Simulation summary

1. CrMo [Cmmm, No. 65], 1:1 superlattice: DFT-PBEsol average distance from Mo to its 8 nearest neighbors 2.592 Å